DFT results

DFT-r2SCAN predicts that the CaRh3Te6 (0001) surface in No. 162 has a surface energy of 0.4 J/m².
DFT-r2SCAN predicts that La6AgBi5 in No. 12 has a volume of 36 Å³ per atom.
r2SCAN+rVV10 predicts that RbNbO3 in P4mm has a density of 5.54 g/cm³, an energy above competing phases of -56 meV/atom and a cohesive energy of 5.99 eV/atom.
r2SCAN+D4 predicts that Bi4NbO7Cl3 in No. 8 has a net magnetic moment of 0.0 μB per atom.
r2SCAN+rVV10 gives the (0001) surface of LiNbSeS in R3m (remark: may be polar) a surface energy of 0.8 J/m².
DFT-HSE06 gives ZnMo6S14Cl10 in No. 160 a computed least direct gap of 3.02 eV.
DD-RSH-CAM with spin-orbit coupling gives MgPdTeO6 in No. 149 a computed excess of the least direct gap over the band gap by DD-RSH-CAM of 0.28 eV.
DFT-r2SCAN predicts that NaSr4GdAg6(AsO4)6 in No. 2 has a computed band gap of 1.9 eV.
r2SCAN+rVV10 predicts that RbSn2As2 in C2/m has a shear modulus of 24 GPa and a Young's modulus of 59 GPa.
DFT-r2SCAN predicts that the TiW7 (1 1 2) surface in No. 123 has a work function of 4.8 eV.
DFT-r2SCAN predicts that the Hf2Ru5Ga2 (1 0 0) surface in No. 63 has a surface energy of 2.2 J/m².
DFT-r2SCAN gives Ca2BN2H in No. 11 a computed band gap of 2.1 eV.